With r2SCAN, we obtain for ZnO (10-10) with a RhSb overlayer a specific interfacial energy of 1.61 J m-2.
With r2SCAN, we obtain for Si (110) with a ZrSi2 overlayer, with Mo segregation a specific interfacial energy of 1.05 J m-2.
With r2SCAN, we obtain for GaAs (001) with a CoGa3 overlayer a specific interfacial energy of 0.95 J m-2.
Calculations on CdS (000-1) with a NiSi overlayer with r2SCAN yield a specific interfacial energy of 1.35 J m-2.
Calculations on Si (001) with an YAg overlayer with r2SCAN yield a specific interfacial energy of -0.34 J m-2.
Calculations on F-terminated diamond (110) with a Ti overlayer with r2SCAN yield a specific interfacial energy of -3.74 J m-2.
Calculations on ZnO (000-1) with a Hf2Si overlayer with r2SCAN yield a specific interfacial energy of -2.50 J m-2.
With r2SCAN, we obtain for BeTe (001) with a HfNi2Ga overlayer a specific interfacial energy of 0.61 J m-2.
With r2SCAN, we obtain for ZnO (10-10) with a Ta2AlC overlayer a specific interfacial energy of -2.24 J m-2.
Calculations on ZrB12 on β-Ga2O3(-201) with r2SCAN yield a specific interfacial energy of -1.08 J m-2.
With r2SCAN, we obtain for CdSe (0001) with a TiB2 overlayer a specific interfacial energy of 2.00 J m-2.
With r2SCAN, we obtain for YSb on 3C-SiC(001) a specific interfacial energy of 2.08 J m-2.
Calculations on BP (001) with a MoB overlayer with r2SCAN yield a specific interfacial energy of 0.98 J m-2.
With r2SCAN, we obtain for BP (110) with a HfMo2 overlayer a specific interfacial energy of 0.93 J m-2.
With r2SCAN, we obtain for GaN (10-10) with a NbGa3 overlayer a specific interfacial energy of 1.74 J m-2.
Calculations on 4H-SiC (0001) with an YNi overlayer with r2SCAN yield a specific interfacial energy of 1.07 J m-2.